Calculated properties

Q: What does MS1 give for Ag3Co3W2 [Amm2, no. 38] (P = 2.5 GPa)?
A: The density of states within about 0.2 eV of the Fermi energy is 0.950 states/eV per atom.

Task: estimate the AM05 result for Ti2HfN [Cmc21, no. 36].
Answer: density of states within about 0.2 eV of the Fermi energy 0.704 states/eV per atom

Q: What does HISS give for Cu5AgNi2 [Pmm2, no. 25]?
A: The density of states within about 0.2 eV of the Fermi energy is 0.273 states/eV per atom.

Task: estimate the N12 result for ordered Ti2PtSi1.5Ge0.5 [Amm2, no. 38].
Answer: density of states within about 0.2 eV of the Fermi energy 0.627 states/eV per atom

Q: What does HSE06 give for MnIn [P4/mmm]?
A: The density of states within about 0.2 eV of the Fermi energy is 0.304 states/eV per atom, the spin polarization near E_F is -2.00 %, the G_H is 26.64 GPa, the VRH-averaged elastic modulus E is 69.66 GPa, the C11 is 100.2 GPa and the C12 is 40.30 GPa.

Task: estimate the rSCAN result for ScTe [P63/mmc, no. 194].
Answer: density of states within about 0.2 eV of the Fermi energy 0.592 states/eV per atom

Task: estimate the r2SCAN+rVV10 result for Ba4Co2AuZn [P-6m2].
Answer: density of states within about 0.2 eV of the Fermi energy 1.071 states/eV per atom, spin polarization near E_F -32.24 % and largest on-site spin moment 1.770 μ_B

Q: What does LAK give for C15 Co2Zr (under biaxial strain of +1% in the (001) plane)?
A: The density of states within about 0.2 eV of the Fermi energy is 1.246 states/eV per atom.